Simulation summary

Q: What does Boltzmann equation in r2SCAN+U, with La's mass set to 21 give for LaCo3O6 (C2/m) (temperature: 300, mass of: La, mass: 21.0)?
A: The κ_l,avg (300 K, BTE, r2SCAN+U, mass of one element modified) is 42.07 W m⁻¹ K⁻¹, the lattice thermal conductivity along the most conductive direction at 300 K from the Boltzmann transport equation (r2SCAN+U, atomic mass of one element changed) is 58.71 W m⁻¹ K⁻¹, the r2SCAN+U BTE phonon thermal conductivity κ_ph in the direction of poorest heat conduction at 300 K, with one element's atomic mass changed is 18.42 W m⁻¹ K⁻¹, the κ_L,max/κ_L,min at 300 K with the mass of one element modified (r²SCAN+U, BTE) is 3.19, the average isotopically pure lattice thermal conductivity at 300 K (BTE, r2SCAN+U, atomic mass of one element modified) is 42.11 W m⁻¹ K⁻¹ and the average frequency-normalised phonon broadening at 300 K from Boltzmann transport in r2SCAN+U with a modified mass for one element is 0.5 %.